| compound | space group | functional | bulk modulus [GPa] |
|---|---|---|---|
| VMoCSi | P3m1 | MACE-MPA-0 (machine-learned potential) | 176 |
| Cd₅Pb₃Te₈ | Cm | PET-OMAD-S (machine-learned potential) | 23 |
| ordered Sn₀.₅Si₀.₅O₂ | P-42₁m | rigid-ion Morse (force field) | 250 |
| IrPd₂NiGe₄ | Pm | MACE-MPA-0 (machine-learned potential) | 131 |
| Mg₂SnSe₃ | Immm | DFT (PBEsol) | 60 |
| LaBiAl₂O₆ | Fm-3m | SevenNet-l3i5 (machine-learned potential) | 191 |
| B2 ScAl | - | MACE-MPA-0 (machine-learned potential) | 85 |
| ordered Al₀.₇₅Ga₀.₂₅P | P-43m | GFN1-xTB (tight binding) | 58 |